r2SCAN meta-GGA run on cubic Ga3BAs4 (P-43m) finished: hole mass (harmonic mean over directions) = 0.170 m_e
mBJ run on monoclinic SnMg2GeN4 (Pc), +1% (001) biaxial strain finished: hole mass (harmonic mean over directions) = 0.783 m_e
r2SCAN meta-GGA run on orthorhombic sodium lanthanum titanate (Imm2) (remark: doubtful) finished: hole mass (harmonic mean over directions) = 1.818 m_e
RPBE run on hexagonal SnSiO4 (P-6m2) (remark: doubtful) finished: hole mass (harmonic mean over directions) = 5.538 m_e
DFT (PBEsol) run on B1 rubidium iodide finished: hole mass (harmonic mean over directions) = 0.975 m_e
SCAN run on trigonal GaAgCs2Cl6 (P-3m1), ε_[0001] = +2.4%, uniaxial (remark: doubtful) finished: hole mass (harmonic mean over directions) = 4.752 m_e
DFT (PBE) run on CsLaO2 (P63/mmc), on the lattice of CsInO2 finished: hole mass (harmonic mean over directions) = 1.451 m_e
DFT (PBEsol) run on cubic dilithium oxide (Fm-3m), under 1.5 GPa pressure finished: hole mass (harmonic mean over directions) = 1.298 m_e
revTPSS run on trigonal CdY2Se4 (P3m1), under 1 GPa pressure finished: hole mass (harmonic mean over directions) = 1.760 m_e
DFT (PBEsol) run on monoclinic Al3GaN4 (Cm), -2.25% (001) biaxial strain finished: hole mass (harmonic mean over directions) = 0.669 m_e, mean in-plane stress, positive in tension = -9.261 GPa
r2SCAN meta-GGA run on CaSe (Fm-3m), on the lattice of PbSe finished: hole mass (harmonic mean over directions) = 0.469 m_e
DFT (PBE) run on Mg2SnGeO6 (R3), +1% biaxial strain in the (11-20) plane (remark: doubtful) finished: hole mass (harmonic mean over directions) = 2.019 m_e
DFT (PBEsol) run on trigonal Ga3InSe3S (P3m1) finished: hole mass (harmonic mean over directions) = 0.211 m_e
rev-vdW-DF2 run on tetragonal hafnium titanate (P-42_1m), ε_[100] = +1%, uniaxial finished: hole mass (harmonic mean over directions) = 2.293 m_e, energy relative to the unstrained cell = 0.465 meV/atom, uniaxial stress, positive in tension = 1.346 GPa
vdW-DF-cx run on h-boron nitride (P6_3/mmc), (0001)-plane biaxial strain: +2.4%, cell clamped out of plane (remark: doubtful) finished: hole mass (harmonic mean over directions) = 0.909 m_e
GLLB-SC run on zinc-blende aluminum monophosphide (F-43m), (110)-plane biaxial strain: +1.6%, cell clamped out of plane finished: hole mass (harmonic mean over directions) = 0.385 m_e